Simulation summary

Task: estimate the HSE06 result for an iridium dopant on a zinc site (IrZn) in wurtzite ZnO (P6_3mc) (charge +2, spin 1/2, about Cs symmetry, nucleus: Zn with 4 O at 1.94 to 2.01 Å, 3.5 Å from the atom with the most spin, mean of 2 alike) (remark: sensitive to the k-mesh; the isotropic part lacks core polarization).
Answer: isotropic ⁶⁷Zn hyperfine coupling a 10.3 MHz and axial ⁶⁷Zn hyperfine coupling b (A∥ = a + 2b) 1.60 MHz

Q: What does HSE06 give for a manganese–zinc defect pair (MnGa–ZnGa) in wurtzite GaN (charge 0, spin 3/2, about Cs symmetry, nucleus: Zn with 4 N at 2.00 to 2.13 Å, part of the defect, 3.2 Å from the atom with the most spin) (remark: the isotropic part lacks core polarization)?
A: The isotropic ⁶⁷Zn hyperfine coupling a is 3.83 MHz and the axial ⁶⁷Zn hyperfine coupling b (A∥ = a + 2b) is -0.07 MHz.